When a neutral Au vacancy (4-fold site) in Sr2Au3Zn4Sn [P-4m2] (30-atom cell) is calculated with DFT (PBEsol), the N(E) within ~0.4 eV of E_F is 0.437 states/eV per atom.
We ran HSE12s on a neutral C-on-N antisite (CN) (site 2 of 3) in orthorhombic CHf2N5Zr4 [Pmmm] (supercell of 48 atoms) and found that its N(E) within ~0.4 eV of E_F is 0.265 states/eV per atom.
We ran r2SCAN+SOC on hexagonal Al3CuGe2Mg3 [P-62m] and found that its N(E) within ~0.4 eV of E_F is 0.240 states/eV per atom.
When the neutral Zr self-interstitial (Zr_i) in tetragonal O4WZr [I4_1/amd] (supercell of 24 atoms) is calculated with DFT (r2SCAN) (remark: doubtful: a label or description may not fit the structure that was computed), the N(E) within ~0.4 eV of E_F is 0.421 states/eV per atom.
When Si-site Al (AlSi) (6-fold site) in rhombohedral Ni3Si4 [R-3m] (on 1 of 16 sublattice sites) is calculated with DFT (r2SCAN), the N(E) within ~0.4 eV of E_F is 0.304 states/eV per atom.
We ran DFT (PBEsol) on tetragonal Al5Ir4Pt [P4/mmm] and found that its N(E) within ~0.4 eV of E_F is 0.217 states/eV per atom.
We ran hybrid DFT (HSE06) on Ni-site Al (AlNi) in hexagonal Ni3Si2Zn [P6/mmm] (on 1 of 18 sublattice sites) and found that its N(E) within ~0.4 eV of E_F is 0.260 states/eV per atom.
When NbRhPtCu [I-4m2] is calculated with OFR2, the N(E) within ~0.4 eV of E_F is 0.431 states/eV per atom.
When Na substituting for Sr in SrAuSbSe3 [P21/m] (1 in 4) is calculated with hybrid DFT (HSE06), the N(E) within ~0.4 eV of E_F is 0.096 states/eV per atom.
We ran hybrid DFT (HSE06) on Ni-site Al (AlNi) (14-fold site) in hexagonal GeNi2 [P6_3/mmc] (dopant: Al, 4.17%) and found that its N(E) within ~0.4 eV of E_F is 0.362 states/eV per atom.
When a neutral Al vacancy (site 3 of 3) in Cu2GaAl3 [P-4m2] (48-atom cell) is calculated with DFT (r2SCAN), the N(E) within ~0.4 eV of E_F is 0.322 states/eV per atom.
When monoclinic CSi5Sn6 [Cm] is calculated with DFT (PBEsol), the N(E) within ~0.4 eV of E_F is 0.164 states/eV per atom.
We ran r2SCAN+SOC on Ga substituting for B in Pt3B [P2221] (1 in 8) and found that its N(E) within ~0.4 eV of E_F is 0.481 states/eV per atom.
We ran WC on cubic Ir3W [Pm-3m] and found that its N(E) within ~0.4 eV of E_F is 0.761 states/eV per atom.
When Co substituting for Mn in MnGe2 [I4/mcm] (1 in 8) is calculated with r2SCAN+rVV10 (remark: doubtful: the cells may differ in a second way, such as a distortion that only some of them made, so their differences needn't come from the stated change), the N(E) within ~0.4 eV of E_F is 0.386 states/eV per atom, the spin polarization around the Fermi energy is -12.96 %, the total spin moment per cell is 15.97 Bohr magnetons and the max. atomic spin moment m_s is 3.435 Bohr magnetons.
We ran AM05 on hexagonal AsSc [P6_3/mmc] and found that its N(E) within ~0.4 eV of E_F is 0.181 states/eV per atom.